Simulation summary

trigonal Ta2W2Se5Te3 [#156], +4.5% equibiaxial strain in (0001), other strain components zero by DFT-LDA (remark: doubtful: the average over energy may be far from the value at the Fermi level itself, and can even change the other way) => density of states within about 0.4 eV of the Fermi level 0.374 states/eV per atom